formula  symmetry  case  experiment  theory  remark  energy of formation [eV/atom]
V2TiHfGe2  Cmmm  -  -  PBEsol  -  -0.64
Pt7Ge  Fm-3m  -  -  PBEsol  -  -0.15
FeCaSrBaS6  P42/mmc  -  -  r2SCAN  doubtful: it includes the strain energy of another functional's geometry  -1.28
magnesium zirconate (MgZrO3)  Amm2  -  -  PBEsol  -  -2.83
titanium dioxide (TiO2)  P6222  started as P6222  TiO2 (phase not stated): formation enthalpy = -3.261 eV/atom (298 K)  SevenNet-0+D3(BJ) (machine-learned potential)  -  -2.96
Sn5S6Te4  P3m1  -  -  LDA  doubtful: it includes the strain energy of another functional's geometry  -0.27
GaIn4N2As3  Cm  -  -  PET-OMAD-S (machine-learned potential)  -  0.00
TiPtPb  F-43m  -  -  AM05  -  -0.41